Task: estimate the PBE0-D3(BJ)/SMD//B3LYP-D4 with no outer waters result for the aqueous conversion of [Bi(C2H6NO)(C2H8NO)(H2O)4]³⁺ (distorted pentagonal bipyramidal, singlet, ligand bound by 1 alcohol O, 1 alcohol OH and 1 amine N, protonated at amine N and coordinated alcohol O) to [Bi(C2H7NO)2(H2O)5]³⁺ (pentagonal bipyramidal, singlet, ligand bound by 1 alcohol O and 1 amine N, protonated at alcohol O and amine N) (balanced by liquid water; ligand, in any protonation state: ethanolamine) (remark: not checked against measurements).
Answer: standard Gibbs energy change at 25 °C 28.8 kJ/mol

Task: estimate the r²SCAN result for the (V_C + N_C) complex in 4H-SiC (space group P6_3mc, #186) (on the hexagonal site of C and the quasi-cubic site of C, net spin 1 μB at charge 0 and 0 μB at charge -1).
Answer: mass-weighted displacement ΔQ between the charge states (0/-1) 1.22 amu^½ Å and largest displacement of an atom between the charge states (0/-1) 0.18 Å

Task: estimate the r²SCAN result for (0001) cleavage through a layer of substitutional Pt on Ru sites in Ru (space group P6_3/mmc, #194) (3.95 Pt per nm² or 1 per 4 primitive cells of the plane, neutral cell, cut between atomic planes 2.13 Å apart, with Pt on the relaxed surface after cleaving).
Answer: work function (of the face with Pt) 5.1 eV

Q: What does r²SCAN give for the Cu_Rh-C_i pair in Rh (space group Fm-3m, #225) (108-site supercell, 2.01 Å apart, sharing 4 host neighbours, C beside 5 Rh)?
A: The shortest C-Rh distance is 1.98 Å.

Task: estimate the r2SCAN+rVV10 result for a 6-atom Re cluster on monolayer h-BN (lowest form found, unreacted with the surface) (remark: this method missed its lab check).
Answer: binding energy per atom against isolated adatoms (positive if bound) 4.10 eV, energy to detach one atom as an isolated adatom 6.80 eV, energy per atom relative to the bulk metal 3.64 eV, binding energy per atom against free atoms (positive if bound) 4.32 eV, energy to split into adsorbed clusters of 4 and 2 atoms 8.33 eV and energy to split into adsorbed clusters of 3 and 3 atoms 9.55 eV

Task: estimate the ωB97X-D3(BJ) result for the gas-phase protolysis MoCp2Cl2 + N2H4 → Mo(NH2NH)Cp2Cl + HCl.
Answer: Mo-N distance (new bond in the first product) 2.00 Å, Mo-N Mayer bond order (new bond in the first product) 1.04, Hirshfeld charge on the Mo in the first product 0.54 e, H-Cl distance (new bond in the second product) 1.28 Å and H-Cl Mayer bond order (new bond in the second product) 0.99

Q: What does PBEsol give for polar orthorhombic (Pca21) ZrO2 with Y on 6.25% of the cation sites and V on 6.25% of the cation sites (stress-free, one quasi-random Zr28Y2V2O64 cell, uniform polarization reversal with the polar and spacer layers swapping roles) (remark: the same calculation in r2SCAN+rVV10 missed its lab check; real films switch at far lower fields)?
A: The intrinsic coercive field from the path's steepest slope (forward) is 6.8 MV/cm and the intrinsic coercive field from the path's steepest slope (backward) is 5.5 MV/cm.

Task: estimate the r2SCAN molecular dynamics result for one impact of a neutral 5 eV F atom on fluorinated monoclinic HfO2(-111), with 18.3 F per nm² (incident along the normal, aimed at a point 0.1 Å from the highest Hf atom, on a line that passes 0.54 Å from F 1.8 Å above the top and 0.10 Å from Hf at the top, slab at 0 K) (remark: not checked against measurements; one trajectory, not a mean).
Answer: relaxed depth of the F that stays (below the host's highest atom, negative above it) -1.3 Å and number of the slab's bonds left broken (between the atoms that remain, after relaxing) 0.00